First-principles data

hcp Re, uniaxially strained by +1.6% along [1-100], zero transverse strain by DFT-PBE (remark: doubtful) => lowest zone-center optical phonon frequency (negative if imaginary) 79.12 1/cm
trigonal PtS2 [#164], under biaxial strain of -1.6% in the (0001) plane by DFT (LDA) => lowest zone-center optical phonon frequency (negative if imaginary) 302.3 1/cm
LaPt2GeGa [Pmm2] by PET-MAD-S 1.6 (machine-learned potential) => lowest zone-center optical phonon frequency (negative if imaginary) 41.32 1/cm
hexagonal K2Be2AsSb [#187] by DFT-PBE (remark: doubtful) => lowest zone-center optical phonon frequency (negative if imaginary) 57.85 1/cm
h-BN [P63/mmc], +2% uniaxial strain along [1-100] by rev-vdW-DF2 => lowest zone-center optical phonon frequency (negative if imaginary) 34.34 1/cm
B1 BaSe, +3.6% [111] uniaxial strain by DFT-r2SCAN => lowest zone-center optical phonon frequency (negative if imaginary) 101.9 1/cm, ε∞ (isotropic average) 4.732, polarization-averaged long-wavelength refractive index 2.175; vs expt.: unstrained BaSe (B1, Fm-3m): refractive index = 2.268 (at 589 nm); unstrained BaSe (rock-salt, Fm-3m): electronic permittivity = 4.9
tetragonal Ba2PbHfO6 [#123] by SevenNet-0+D3(BJ) (machine-learned potential) => lowest zone-center optical phonon frequency (negative if imaginary) 73.80 1/cm
Au3Pb [Pmmn] by PET-MAD-S 1.6 (machine-learned potential) => lowest zone-center optical phonon frequency (negative if imaginary) 16.89 1/cm
cubic Ti3InN4 [#221] by DFT-r2SCAN => lowest zone-center optical phonon frequency (negative if imaginary) 143.9 1/cm
orthorhombic SiC [#38] by non-SCC DFTB (tight binding) => lowest zone-center optical phonon frequency (negative if imaginary) 252.8 1/cm
SnSb [P6/mmm] by DFT (LDA) => lowest zone-center optical phonon frequency (negative if imaginary) 25.94 1/cm
Hg6S5Se [P3m1] by DFT-PBEsol => lowest zone-center optical phonon frequency (negative if imaginary) 17.22 1/cm